## unsupported 8-cation-layer HfO₂ (011) slab cleaved from the monoclinic P21/c phase, 1-by-2 cell, both faces clean
PBEsol on r2SCAN+rVV10 geometries results
remark: not checked against measurements
surface energy (mean of both faces): 1.63 J/m²
energy relative to the bulk monoclinic (P21/c) phase: 475.2 meV per cation
magnitude of the difference between its faces' vacuum levels: 0.00 eV

## a free-standing (010) film of 6 cation layers cut from monoclinic (P21/c) Hf0.5Zr0.5O2, Hf and Zr in alternate planes, with 1 NH3 taken up on each face per 27 Å² cell
r2SCAN+rVV10 results
remark: not checked against measurements
surface energy (mean of both faces, relative to the crystal and free NH3 at 0 K): 1.16 J/m²
energy relative to the bulk monoclinic (P21/c) phase and free NH3 at 0 K: 319.3 meV per cation
energy change from the bare film (per NH3 taken up, negative if favorable): -0.882 eV

## RhSi [Pnma], (101) surface, outer planes as cut: Si/Rh2/Rh2/Si at depths of 0.0/0.2/1.9/2.2 Å, axes: 5.6 × 3.1 × 6.4 Å
RPBE//rev-vdW-DF2 results
remark: not checked against measurements
surface energy (at mid-range chemical potentials): 2.27 J/m²

## free-standing α-PbO₂-type (Pbcn) TiO₂(100) slab with 8 cation layers, hkl relative to a 4.5 Å × 5.5 Å × 4.9 Å cell, unpassivated
r2SCAN on r2SCAN+rVV10 geometries results
remark: not checked against measurements
surface energy (mean of both faces): 1.48 J/m²
magnitude of the difference between its faces' vacuum levels: 0.01 eV

## freestanding Al₂O₃ thin film with (001) surfaces and 4 cation layers derived from the bulk θ structure (C2/m), hkl relative to a 11.8 Å × 2.9 Å × 5.6 Å cell, unpassivated
r2SCAN on r2SCAN+rVV10 geometries results
remark: not checked against measurements; it may have no barrier to the lower form; only metastable
surface energy (mean of both faces): 2.53 J/m²
energy relative to the bulk α (corundum, R-3c) phase: 730.2 meV per cation
magnitude of the difference between its faces' vacuum levels: 0.00 eV

## isolated slab with 8 metal-atom layers built from bulk P42/nmc ZrO₂ in the (100) orientation, top and bottom surfaces each with 1 H₂O added per 37 Å², Miller indices of the 3.6 × 3.6 × 5.2 Å cell
LDA on r2SCAN+rVV10 geometries results
remark: the same calculation in r2SCAN+rVV10 missed its lab check; it may have no barrier to the lower form; only metastable
surface energy (mean of both faces, relative to the crystal and free H2O at 0 K): 0.76 J/m²

## Rh2 Si1 (101) surface [Pnma], outer planes as cut: Si/Si/Rh/Rh at depths of 0.0/1.0/1.3/1.5 Å, axes: 5.5 × 3.9 × 7.4 Å
r2SCAN+rVV10//rev-vdW-DF2 results
remark: not checked against measurements
surface energy (at mid-range chemical potentials): 2.58 J/m²

## VAl3 [I4/mmm], (110) surface, outer planes as cut: AlV/Al2/AlV/Al2 at depths of 0.0/1.3/2.7/4.0 Å, axes: 3.8 × 3.8 × 8.3 Å
RPBE//rev-vdW-DF2 results
remark: not checked against measurements
surface energy (at mid-range chemical potentials): 2.18 J/m²